Computed values

With MACE-MPA-0 (machine-learned potential), we obtain for SrRh2O6 in #162 a bulk modulus of 81 GPa.

With HISS, we obtain for the (100) Cs3Ag2Cl3Br2 surface in #139 (film 5.1 angstroms in thickness) a theoretical band gap Eg of 4.64 eV.

Calculations on Sc2Mn3Zn4 in #69 with r²SCAN+rVV10 yield a volume of 14.1 Å3/atom.

With hybrid DFT (HSE06), we obtain for Ge replacing P (Ge_P) (next to 3 Nb and 3 Ta) in Ta2Nb4As3P3 in #5 (1-in-9 replacement) (remark: doubtful: it includes the strain energy of another functional's geometry) a substitution energy of 1.80 eV.